DFT results

Within r2SCAN+rVV10, the band of the bend of OH bonded to Si (the higher in wavenumber of 2 such; one mode per cell) at the reacting site after the step O-H* + SiMe3(OEt) → O-SiMe2(OEt)* + CH4 on amorphous SiO2 with 4.1 OH per nm² (1.5 nm² cell) (remark: such values missed their lab check in r2SCAN+rVV10; one small patch, and a learned potential made the glass; the product may have lower forms) is found to have an ω_harm of 1210 cm-1 and a harmonic wavenumber ν̃ of the deuterated analogue (D instead of H) of 885 cm-1.